Calculated properties

We ran vdW-DF2 on adsorbed AlCl3 on clean TiN(100) (molecular adsorbate, areal density 0.86 nm⁻²) (remark: the same calculation in r2SCAN+rVV10 missed its lab check) and found that its adsorption energy with respect to 1/2 Al2Cl6(g) is -1.77 eV.

We ran r²SCAN on O vacancy with added S near the amorphous Al2O3/amorphous InGaZnO4 interface (d_int = 1.5 Å (in a-InGaZnO4, from interface #1)) (remark: one site in one model; the carrier is trapped on other atoms nearby; not checked against measurements) and found that its energy released on binding a free S atom, with the defect in charge state +1 both before and after is 3.23 eV and its energy released on binding a free S atom, with the defect in charge state 0 both before and after is 4.53 eV.

We ran ωB97M(2) with measured sublimation enthalpies on the reaction Mo(acac)3(g) + 3/4 (CH3)2NNH2(g) → Mo(s) + 3/4 CH3NCH2(g) + 45/8 C2H4(g) + 3 CO2(g) + 3/4 HCN(g) (acac: acetylacetonate) (remark: the same calculation in ωB97M-V missed its lab check) and found that its ΔrH(298 K) is 4.49 eV.

When a pair made of a F dopant on an O site and a P dopant on a Si site (F_O–P_Si) in α-quartz SiO2 (charge +1, spin 1/2, about C1 symmetry, nucleus: O with 2 Si at 1.61 to 1.62 Å, 3.32 Å from the atom with the most spin) is calculated with r2SCAN on HSE06 geometries (remark: this charge is never the stable one), the ¹⁷O nuclear quadrupole coupling e²Qq/h is -5.08 MHz and the N↑ − N↓ in the atom's Voronoi cell is 0.010 electrons.